First-principles data

corundum (Al2O3), calcium-zirconium pair (Ca_Al–Zr_Al), charge state 0 | r²SCAN (remark: such values missed their lab check) | O 1s ΔBE (initial state, defective minus perfect crystal, 3-atom average at 1.6 Å from the defect center) -0.14 eV | O 1s ΔBE (initial state, defective minus perfect crystal, 3-atom average at 2.8 Å from the defect center) -0.84 eV | O 1s ΔBE (initial state, defective minus perfect crystal, 3-atom average at 3.0 Å from the defect center) 0.35 eV | O 1s ΔBE (initial state, defective minus perfect crystal, 2-atom average at 4.6 Å from the defect center) -0.32 eV